Computed values

Q: What does r2SCAN give for Na<sub>2</sub>CuP (#63)?
A: The static k value is 14.4.

Q: What does vdW-DF3-opt2 give for TiSCl (#59)?
A: The volume is 19.2 Å^3/atom.

Q: What does Boltzmann equation in r²SCAN+rVV10 give for Cs<sub>4</sub>CdP<sub>2</sub> (#166) (temperature: 300)?
A: The r²SCAN+rVV10 κ<sub>l</sub>,avg at room temperature is 0.74 W/(m K).

Q: What does r²SCAN+rVV10 give for spinel ZnAl<sub>2</sub>Se<sub>4</sub>?
A: The electron effective mass m* is 0.43 mₑ.